First-principles data

Task: estimate the PET-OMAD-S (machine-learned potential) result for Bi3As5Se12 [No. 6] (remark: doubtful: the cell and its end members may not have kept one structure).
Answer: energy of mixing from Bi2Se3 and As2Se3 in the Pnma structure 25.18 meV/atom